First-principles data

r2SCAN gives Hf5NbIn2(100) surface (I4/mmm, no. 139) (4.3 Å thick film) a calculated band gap Eg of 0.00 eV.
r2SCAN gives Ir3Zn2Ga(010) surface (Cmmm, no. 65) (12.7 Å thick film) an average nearest-neighbor distance ⟨dNN⟩ of 2.578 angstrom, a separation of the film's two opposite outermost atomic planes of 10.91 angstrom and a minimum nearest-neighbour distance of 2.556 angstrom.
r2SCAN+SOC predicts that neutral V_Ag (site 3 of 3) in Ca4MgAg3 (P4/mmm, no. 123) (32 atoms per supercell) has a density of states within about 0.4 eV of the Fermi energy of 0.703 states/eV per atom.
r2SCAN+rVV10 gives HfTiMnRh(110) surface (P4mm, no. 99) (8.7 Å thick film) (remark: doubtful) a calculated band gap Eg of 0.00 eV.
r2SCAN gives In2GaAl2P3Sb2 (C2) a harmonic mean of the directional hole effective masses of 0.212 m0 and an energy of mixing ΔE_mix (reference states: In3Al2P3Sb2 and Ga3Al2P3Sb2, both in space group Imm2) of 1.203 meV/atom.
r2SCAN+rVV10+SOC gives Ga substituting for Au in Au4Cu4Ge (I4/mmm) (1 in 12) a density of states within about 0.4 eV of the Fermi energy of 0.308 states/eV per atom.
HSE06+D3(BJ) gives a two-dimensional (2D) nanosheet of TaMoS4 (Pc, no. 7) (1 ML) a calculated band gap Eg of 0.00 eV.
HSE06 gives neutral V_Se (next to 4 Pb and 2 Sn) in Pb2SnSeTe2 (P1, no. 1) (24 atoms per supercell) a calculated E_gap (HOMO-LUMO) of 0.086 eV.
PBEsol predicts that B_C (site 1 of 4) in Ge7Si5C4 (P1, no. 1) (on 1 of 8 sublattice sites) has a density of states within about 0.4 eV of the Fermi energy of 0.148 states/eV per atom.
r2SCAN gives the (100) surface of In2AlSb3 (Pmmn) (12.5 Å film) (remark: doubtful: it includes the strain energy of another functional's geometry) a surface energy γ of 0.39 J/m^2.
mBEEF gives I_Te (site 1 of 3) in Mg2CdTe3 (Cc, no. 9) (on 1 of 18 sublattice sites) (remark: doubtful: it includes the strain energy of another functional's geometry) a substitutional energy of 1.42 eV.
HSE06 gives SrO2(100) surface (Cmcm, no. 63) (7.7 Å thick film) a surface energy γ of 0.39 J/m^2.
PBEsol predicts that Y2NO (R-3m, no. 166) has a ΔHf of -2.51 eV/atom.
PET-OMAD-S (machine-learned potential) gives Ba4Pd2Au (R-3m, no. 166) a ΔHf of -0.44 eV/atom.
PBEsol gives Ti2Co(001) surface (I4/mmm, no. 139) (9.5 Å thick film) (remark: doubtful) a largest local spin magnetic moment μ_spin of 0.000 Bohr magnetons and a spin polarisation near the Fermi level of 1.23 %.
PBEsol gives the (100) surface of CaMg5La2 (I4/mmm) (9.9 Å film) (remark: doubtful: the cells may differ in a second way, such as a distortion that only some of them made, so their differences needn't come from the stated change) a work function of 3.25 eV.
mBEEF predicts that Ni_Si in Co2Si (Pnma, no. 62) (on 1 of 8 sublattice sites) has a density of states within about 0.4 eV of the Fermi energy of 0.643 states/eV per atom, a spin polarisation near the Fermi level of -31.54 %, a total spin magnetic moment of the cell of 15.69 Bohr magnetons and a largest local spin magnetic moment μ_spin of 1.443 Bohr magnetons.
PBEsol gives RbGdO2(11-20) surface (R-3m, no. 166) (5.3 Å thick film) an average nearest-neighbor distance ⟨dNN⟩ of 2.385 angstrom, a separation of the film's two opposite outermost atomic planes of 3.984 angstrom and a minimum nearest-neighbour distance of 2.168 angstrom.
r2SCAN+rVV10 predicts that a two-dimensional (2D) nanosheet of HMnCl3 (P-1, no. 2) (2 layers thick) (remark: not the ground state) has a net spin moment of 1.00 μB per atom.
HSE06 predicts that Cl_O (site 3 of 4) in Bi2GeO5 (Cm, no. 8) (on 1 of 20 sublattice sites) has a substitutional energy of 2.12 eV.
r2SCAN predicts that Sc8Ni6InSn (P2/m, no. 10) has a theoretical density of 5.682 g/cm³, an average nearest-neighbor distance ⟨dNN⟩ of 2.702 angstrom, a lattice parameter β (conventional cell) of 109.6 deg, a mean nearest-neighbour (NN) distance of indium for a coordination number of 14 of 3.036 angstrom and a mean nearest-neighbour (NN) distance of tin for a coordination number of 14 of 3.044 angstrom.
LDA predicts that Pb_Cu in Y3CuGeSe7 (P63, no. 173) (on 1 of 4 sublattice sites) has a calculated widest DOS gap near the Fermi level EF of 0.720 eV and a calculated E_gap (HOMO-LUMO) of 0.000 eV.
r2SCAN predicts that YAgAl(11-20) surface (P-6m2, no. 187) (4.6 Å thick film) (remark: doubtful: the cells may differ in a second way, such as a distortion that only some of them made, so their differences needn't come from the stated change) has a work function of 3.72 eV.
vdW-DF gives Ag4Cu (C2/c) (remark: doubtful: it includes the strain energy of another functional's geometry) a ΔHf of 0.11 eV/atom.